Computed values

optB88-vdW run on HfCl4 (No. 13), -1% strain applied along the [001] axis (remark: doubtful) finished: directional harmonic mean hole mass ⟨1/m_h*⟩⁻¹ = 1.825 m₀